Simulation summary

When the B–C complex (B_Si–C_i) in diamond cubic silicon (charge 0, spin 1/2, about C2v symmetry, nucleus: Si with 1 C at 1.87 Å and 3 Si at 2.34 to 2.44 Å, 1.87 Å from the atom with the most spin, mean of 2 alike) is calculated with DD-PBE0 on HSE06 geometries (remark: the isotropic part lacks core polarization), the Fermi-contact hyperfine coupling a for silicon-29 is 22.8 MHz and the ²⁹Si anisotropic hyperfine parameter b (with A∥ = a + 2b) is 0.45 MHz.